DFT results

At the PBEsol level, GaAl4BAs6 [Cm] (lattice parameters set to GaAl4BP6 values) (remark: doubtful) shows a static relative permittivity of 12.0.

According to PBEsol+D3(BJ), K3Cu3P2 [R-3m] has a theoretical band gap Eg of 1.26 eV.